Computed values

Calculations on triclinic GeSnSi4N8 [P1] (uniaxial strain ∥ [100]: -2.4%) with GGA-PBEsol yield an electron effective mass m* of 0.35 m₀. Calculations on MgCdW2O8 [P2] (+3.6% uniaxial strain along [001], other dimensions held) with GGA-PBE (remark: doubtful) yield a direction-averaged hole mass mh (harmonic mean) of 2.369 m₀. With PET-OMAD-S (machine-learned potential), we obtain for trigonal Pb2GeS2Se [P3m1] an E_f of -0.4 eV per atom. Calculations on rock-salt lead monoselenide (ε_biax = +1.6% in the (110) plane) with GW (G₀W₀@PBE) yield a calculated direct band gap of 0.646 eV. Experiment gives unstrained PbSe (rocksalt, Fm-3m) a smallest direct gap of 0.29 eV (300 K). Calculations on a 2D sheet of HfSnSe4 with r²SCAN yield a vacuum work function of 6.0 eV. Calculations on rhombohedral MgNiTi2O6 [R3] (ε_biax = +2% in the (0001) plane) with SevenNet-l3i5+D3(BJ) (machine-learned potential) yield an energy difference ΔE with respect to the unstrained lattice of 9.102 meV atom⁻¹ and a ⟨σ∥⟩ (tension positive) of 7.063 GPa. With rigid-ion Morse (force field), we obtain for MgO [F-43m] a Debye temperature from elastic constants of 482.4 K. When MgO (Fm-3m) is measured, the Debye temperature is 950 K (from elastic constants, approximate value). With r²SCAN+D3(BJ), we obtain for Rb5AuSe3 [P-62m] (on the lattice of Rb5AgSe3) an electron effective mass m* of 0.30 m₀. With GGA-PBEsol, we obtain for rhombohedral distrontium nitride [R-3m] (uniaxial strain ∥ [0001]: +0.5%) an average DOS within approximately ±0.2 eV of the Fermi level of 0.325 states/eV per atom, a ⟨vF⟩ of 4.621 10⁵ m/s, an energy difference ΔE with respect to the unstrained lattice of 0.079 meV atom⁻¹ and a uniaxial stress σ (positive in tension) of 0.218 GPa. Calculations on Ga4N3Bi [P-4m2] with revPBE yield an average DOS within approximately ±0.2 eV of the Fermi level of 0.272 states/eV per atom. Calculations on rhombohedral Li2TaNbO6 [R-3] with GGA-PBEsol yield a unit-cell parameter a of 5.162 angstrom, a lattice parameter c of 13.72 angstrom, a density of 6.037 g/cm³ and a mean nearest-neighbor separation of 1.982 angstrom. Calculations on rutile titanium(IV) oxide [P42/mnm] (+1.5% biaxial strain parallel to (001), zero out-of-plane strain) with r²SCAN yield a direction-averaged hole mass mh (harmonic mean) of 3.644 m₀, an energy difference ΔE with respect to the unstrained lattice of 6.768 meV atom⁻¹ and a ⟨σ∥⟩ (tension positive) of 6.648 GPa. As measured, unstrained TiO2 (anatase, I41/amd) has a hole mass of 0.8 m_e. Calculations on cubic HfNiGe [F-43m] (ε_biax = -2% in the (001) plane) with GGA-PBE yield an energy difference ΔE with respect to the unstrained lattice of 12.17 meV atom⁻¹ and a ⟨σ∥⟩ (tension positive) of -5.836 GPa. Calculations on orthorhombic Ru2Si [Pnma] (lattice parameters set to Co2Si values) with GGA-PBE yield an average DOS within approximately ±0.4 eV of the Fermi level of 0.556 states/eV per atom. With GGA-PBE, we obtain for TiTaWMo [Cmm2] (+1.6% biaxial strain in the (010) plane) an average DOS within approximately ±0.2 eV of the Fermi level of 1.139 states/eV per atom, an energy difference ΔE with respect to the unstrained lattice of 6.485 meV atom⁻¹ and a ⟨σ∥⟩ (tension positive) of 4.044 GPa. With GGA-PBE, we obtain for trigonal Ga3AlN2P2 [P3m1] an E_f of -0.3 eV per atom.